According to PBEsol, TiNi4Cu3 (100) (I4/mmm, tetragonal) (film 7.3 angstroms in thickness) has an E_surf of 2.3 J/m^2. According to WC, SrYCuSe3 (010) (P21/m, monoclinic) (film 8.1 angstroms in thickness) (remark: doubtful: it includes the strain energy of another functional's geometry) has an E_surf of 0.7 J/m^2. At the rVV10 level, Se_Ga^{0} (site 3 of 3) in In5Ga3TeSe7 (Pm, monoclinic) (32-site supercell) shows a computed occupied-unoccupied gap of 0.000 eV. According to r2SCAN, MgCd2ZnTe4 (Cm, monoclinic) (remark: doubtful: it includes the strain energy of another functional's geometry) has an E_mix (ref. Cd3ZnTe4 and Mg3ZnTe4, both Cm) of 0.269 meV per atom. At the r²SCAN+rVV10 level, HgZn3STe3 (010) (Amm2, orthorhombic) (film 17.0 angstroms in thickness) shows an E_surf of 0.5 J/m^2. At the r2SCAN level, the (001) surface of In2BiTe (Cmcm) (9.2 Å film) shows a computed bandgap of 0.0 eV. At the rVV10 level, a neutral Zr vacancy (site 1 of 2) in HfZrSe2Te2 (P3m1) (48-atom cell) (remark: doubtful: the cell, or its vacuum, may be too small for this result) shows an average outward breathing displacement of the defect's nearest neighbours of 0.096 Å and a maximum host-atom displacement Δr_max of 0.409 Å. According to HSE06, Nb7V (I4/mmm) has an electronic DOS in a window of about ±0.4 eV centered on the Fermi energy of 1.210 states/eV per atom.